{"compound": "the gas-phase reaction NbEt5 + NH3 → NbEt4(NH2) + C2H6", "method": "CCSD(T)//PBE0-D3(BJ)", "remark": "not checked against measurements", "heat of reaction at 298 K (ΔH, negative if exothermic) [kJ/mol]": -101.2}
{"compound": "amorphous phase of Nb2O5", "system": "reaction Nb-O + H2O → Nb-OH + H-O of one molecule with one Nb-O bond, site selected as typical, Nb–O distance 2 Å, first shell of 6 O for the attacked Nb and 2 Nb for the leaving O, Nb–O–Nb = 163°", "method": "r2SCAN on r2SCAN+rVV10 geometries", "remark": "barely checked against measurements; a learned potential made the glass; other bonds change too; probably about 0.2 eV too low, to judge by coupled cluster on molecules; the search is unsure in glasses with a metal; includes the molecule's move from another atom, where it may react more easily; the attacked bond doesn't fully break", "Ea (from the molecule's lowest state next to the bond) [eV]": 1.34}
{"compound": "dissociative electron capture by gaseous W(CO)5(N2) to form the W(CO)4(N2)⁻ anion and neutral CO", "method": "r2SCAN-D4//ωB97X-D3(BJ)", "remark": "not checked against measurements", "thermodynamic threshold energy at 0 K [eV]": -0.24}
{"compound": "amorphous Ta2O5 surface with an OH density of 4.7 nm⁻²", "system": "reaction O-H* + SiMe3(NMe2) → O-SiMe3* + HNMe2 (SiMe3(NMe2) = (dimethylamino)trimethylsilane), 10 Pa gas pressure, 1.27 nm² cell", "method": "transition-state theory on rev-vdW-DF2//r2SCAN+rVV10", "remark": "this method missed its lab check on sticking probabilities; a lower path may exist; one patch of a glass that a learned potential made; the slab has a lower form; with estimated vibrations", "log10 of net reaction events per site per second at 150 °C, disregarding competing reactions": 4.1, "log10 of net reaction events per site per second at 250 °C, disregarding competing reactions": 3.3, "log10 of net reaction events per site per second at 350 °C, disregarding competing reactions": 2.6, "log10 of net reaction events per site per second at 450 °C, disregarding competing reactions": 2.1}
{"compound": "β-phase Ga2O3 (C2/m) doped on Ga sites to Ta/(Ta + Ga) = 1.67 at.% (6.3×10²⁰ Ta atoms/cm³)", "system": "periodic neutral impurity centers, 6 O in the first coordination shell, pristine r2SCAN lattice vectors, non-SOC calculation", "method": "r²SCAN", "remark": "the same calculation in HSE06 missed its lab check", "optical band gap widening of the undoped host with the same number of electrons in the rigid-band model [eV]": 0.845, "rigid-band conductivity effective mass of the pure host at the same free-electron density [m0]": 0.390, "rigid-band unscreened plasma energy of the pristine host at equal electron density [eV]": 1.50}
{"compound": "amorphous SiO2 surface with an OH density of 4.1 nm⁻²", "system": "reaction O-[C6H15Si]* + MoCl5 → O-MoCl4* + [C6H15Si]Cl at a full inhibitor layer of butyl(dimethylamino)dimethylsilane (bound by SiMe2(nBu)(NMe2) + H* → SiC6H15* + C2H7N; 2.1 per nm²), less one molecule per cell,, simulation cell cross-section 1.45 nm²", "method": "r2SCAN+rVV10", "remark": "one patch of a glass that a learned potential made; the slab has a lower form", "Si–Cl distance between the reacting atoms in the transition state [Å]": 2.41, "Mo–O distance between the reacting atoms in the transition state [Å]": 2.19, "Si–O distance between the reacting atoms in the transition state [Å]": 2.14, "Mo–Cl distance between the reacting atoms in the transition state [Å]": 2.45}
{"compound": "amorphous GaZnO_x (Ga/Zn = 5/1)", "system": "O atom (bonded to 3 Ga; 2.55 Å from the defect) at interstitial H (charge -1; as H on metal; nearest metals Ga at 1.6 Å, Ga at 2.5 Å, Ga at 2.8 Å, Ga at 3.0 Å and Ga at 3.3 Å)", "method": "r²SCAN", "remark": "such values missed their lab check; a learned potential made the glass; usually not the lowest form at this charge", "nuclear quadrupole coupling constant C_Q of ¹⁷O [MHz]": 4.86, "EFG asymmetry parameter η": 0.65}
{"compound": "amorphous InGaZnO4 of low density (5.53 g/cm³)", "system": "Ga atom (bonded to 5 O; 3.28 Å from the defect) at an O vacancy holding one H (charge +1; as H on metal; the missing O was bonded to 3 In and 1 Ga; nearest metals Ga at 1.9 Å, In at 2.5 Å, In at 2.5 Å, In at 2.6 Å and Ga at 3.3 Å)", "method": "LAK on r2SCAN geometries", "remark": "such values missed their lab check; a learned potential made the glass", "quadrupole interaction constant C_Q of the ⁷¹Ga nucleus [MHz]": 11.7}
{"compound": "the reaction Rh(hfac)(CO)2(g) + 1/2 Si2H6(g) → Rh(s) + SiH3OC(CF3)(CHC(CF3)(O))(g) + 2 CO(g)", "system": "hfac: hexafluoroacetylacetonate", "method": "CCSD(T) with measured sublimation enthalpies", "ΔrH(298 K) [eV]": 0.03}
{"compound": "amorphous multicomponent oxide with In, Ga and Zn cations in a mole ratio of 2:3:1", "system": "Ga atom (neighbours O at 1.80, 1.85, 1.90 and 1.92 Å; nearest metal Ga at 2.65 Å; 1.84 Å from the defect) at an O vacancy (charge +1; the missing O was bonded to 2 Ga and 1 Zn; nearest metals Ga at 1.8 Å, Zn at 2.1 Å, Ga at 2.2 Å, Zn at 2.8 Å and Ga at 3.2 Å)", "method": "HSE06 on r2SCAN geometries", "remark": "a learned potential made the glass; it may ionize in a larger cell; this form is never the stable one in HSE06", "l = 0 component of the spin population in the atom's PAW augmentation sphere [electrons]": 0.004, "p-orbital spin population in the atom's PAW sphere [electrons]": 0.003, "atomic d spin population ρd within the PAW radius [electrons]": 0.003}
{"compound": "amorphous HfO2 surface with an OH density of 6.7 nm⁻²", "system": "reaction C6H9* + H* → BuCCH at a full inhibitor layer of 1-hexyne (bound by BuCCH + OH* → C6H9* + H2O; 5.0 per nm²), simulation cell cross-section 1.19 nm²", "method": "r2SCAN+rVV10", "remark": "one patch of a glass that a learned potential made; the reference surface relaxed to a lower form", "Bader partial charge on the reacting O atom in the transition-state structure [e]": -1.27, "Bader partial charge on the reacting Hf atom in the transition-state structure [e]": 2.68, "Bader partial charge on the reacting H atom in the transition-state structure [e]": 0.45, "Bader partial charge on the reacting C atom in the transition-state structure [e]": -0.09}
{"compound": "single-atom Cl adsorbate on the Co(0001) facet", "method": "detailed balance with unit sticking on RPBE//rev-vdW-DF2", "remark": "the same calculation in rev-vdW-DF2 missed its lab check on binding energies", "log10(kd/s⁻¹) for desorption at 200 °C": -19.1, "log10(kd/s⁻¹) for desorption at 300 °C": -13.3, "log10(kd/s⁻¹) for desorption at 400 °C": -9.2}